Calculated properties

amorphous Ta54Hf25Zr21 oxide / r2SCAN+rVV10 (remark: a learned potential made the glass) / constant-volume specific heat (harmonic approximation, 100 K) 0.131 J g⁻¹ K⁻¹ / constant-volume specific heat (harmonic approximation, 150 K) 0.194 J g⁻¹ K⁻¹ / constant-volume specific heat (harmonic approximation, 200 K) 0.243 J g⁻¹ K⁻¹ / constant-volume specific heat (harmonic approximation, 250 K) 0.280 J g⁻¹ K⁻¹ / constant-volume specific heat (harmonic approximation, 300 K) 0.307 J g⁻¹ K⁻¹ / constant-volume specific heat (harmonic approximation, 400 K) 0.343 J g⁻¹ K⁻¹
a-Al0.56Hf0.29La0.15O1.344N0.201 / r2SCAN+rVV10 (remark: a learned potential made the glass) / constant-volume specific heat (harmonic approximation, 500 K) 0.489 J g⁻¹ K⁻¹ / constant-volume specific heat (harmonic approximation, 600 K) 0.510 J g⁻¹ K⁻¹
a-Si0.6Al0.4O1.518N0.188 / r2SCAN+rVV10 (remark: a learned potential made the glass) / constant-volume specific heat (harmonic approximation, 500 K) 0.985 J g⁻¹ K⁻¹ / constant-volume specific heat (harmonic approximation, 600 K) 1.05 J g⁻¹ K⁻¹
amorphous Zn33Ga30In23Al14 oxide / r2SCAN+rVV10 (remark: a learned potential made the glass) / constant-volume specific heat (harmonic approximation, 500 K) 0.553 J g⁻¹ K⁻¹ / constant-volume specific heat (harmonic approximation, 600 K) 0.572 J g⁻¹ K⁻¹
amorphous Hf76Al14Si5Zr5 oxynitride with 33% N / r2SCAN+rVV10 (remark: a learned potential made the glass) / constant-volume specific heat (harmonic approximation, 100 K) 0.117 J g⁻¹ K⁻¹ / constant-volume specific heat (harmonic approximation, 150 K) 0.174 J g⁻¹ K⁻¹ / constant-volume specific heat (harmonic approximation, 200 K) 0.221 J g⁻¹ K⁻¹ / constant-volume specific heat (harmonic approximation, 250 K) 0.257 J g⁻¹ K⁻¹ / constant-volume specific heat (harmonic approximation, 300 K) 0.284 J g⁻¹ K⁻¹ / constant-volume specific heat (harmonic approximation, 400 K) 0.320 J g⁻¹ K⁻¹
a-Si0.67B0.19Al0.08Ca0.06O0.637N0.779 / r2SCAN+rVV10 (remark: a learned potential made the glass) / constant-volume specific heat (harmonic approximation, 100 K) 0.211 J g⁻¹ K⁻¹ / constant-volume specific heat (harmonic approximation, 150 K) 0.366 J g⁻¹ K⁻¹ / constant-volume specific heat (harmonic approximation, 200 K) 0.506 J g⁻¹ K⁻¹ / constant-volume specific heat (harmonic approximation, 250 K) 0.627 J g⁻¹ K⁻¹ / constant-volume specific heat (harmonic approximation, 300 K) 0.730 J g⁻¹ K⁻¹ / constant-volume specific heat (harmonic approximation, 400 K) 0.888 J g⁻¹ K⁻¹
amorphous 60HfO2–25Al2O3–15ZrO2 (mol%) / r2SCAN+rVV10 (remark: a learned potential made the glass) / constant-volume specific heat (harmonic approximation, 500 K) 0.446 J g⁻¹ K⁻¹ / constant-volume specific heat (harmonic approximation, 600 K) 0.464 J g⁻¹ K⁻¹
amorphous 25.8Al2O3–32.7SiO2–23.9MgO–17.6SrO (mol%) / r2SCAN+rVV10 (remark: a learned potential made the glass) / constant-volume specific heat (harmonic approximation, 500 K) 0.873 J g⁻¹ K⁻¹ / constant-volume specific heat (harmonic approximation, 600 K) 0.917 J g⁻¹ K⁻¹
Fe60Al19B14Si7 metallic glass / r2SCAN (remark: a learned potential made the glass) / constant-volume specific heat (harmonic approximation, 500 K) 0.557 J g⁻¹ K⁻¹ / constant-volume specific heat (harmonic approximation, 600 K) 0.567 J g⁻¹ K⁻¹
amorphous Zr42Hf25Ti25Ta8 oxide / r2SCAN+rVV10 (remark: a learned potential made the glass) / constant-volume specific heat (harmonic approximation, 100 K) 0.154 J g⁻¹ K⁻¹ / constant-volume specific heat (harmonic approximation, 150 K) 0.241 J g⁻¹ K⁻¹ / constant-volume specific heat (harmonic approximation, 200 K) 0.309 J g⁻¹ K⁻¹ / constant-volume specific heat (harmonic approximation, 250 K) 0.360 J g⁻¹ K⁻¹ / constant-volume specific heat (harmonic approximation, 300 K) 0.398 J g⁻¹ K⁻¹ / constant-volume specific heat (harmonic approximation, 400 K) 0.446 J g⁻¹ K⁻¹
amorphous 87.6HfO2–12.4Sc2O3 (mol%) / r2SCAN+rVV10 (remark: a learned potential made the glass) / constant-volume specific heat (harmonic approximation, 100 K) 0.124 J g⁻¹ K⁻¹ / constant-volume specific heat (harmonic approximation, 150 K) 0.188 J g⁻¹ K⁻¹ / constant-volume specific heat (harmonic approximation, 200 K) 0.239 J g⁻¹ K⁻¹ / constant-volume specific heat (harmonic approximation, 250 K) 0.277 J g⁻¹ K⁻¹ / constant-volume specific heat (harmonic approximation, 300 K) 0.305 J g⁻¹ K⁻¹ / constant-volume specific heat (harmonic approximation, 400 K) 0.340 J g⁻¹ K⁻¹
amorphous 50.4Ta2O5–49.6HfO2 (mol%) / r2SCAN+rVV10 (remark: a learned potential made the glass) / constant-volume specific heat (harmonic approximation, 100 K) 0.123 J g⁻¹ K⁻¹ / constant-volume specific heat (harmonic approximation, 150 K) 0.180 J g⁻¹ K⁻¹ / constant-volume specific heat (harmonic approximation, 200 K) 0.225 J g⁻¹ K⁻¹ / constant-volume specific heat (harmonic approximation, 250 K) 0.258 J g⁻¹ K⁻¹ / constant-volume specific heat (harmonic approximation, 300 K) 0.284 J g⁻¹ K⁻¹ / constant-volume specific heat (harmonic approximation, 400 K) 0.317 J g⁻¹ K⁻¹